DFT-r2SCAN predicts that a neutral As(i) center in Al2Ga3InAs6 (space group P1, #1) (24-atom cell) has a computed electronic gap between occupied and empty levels of 0.000 eV.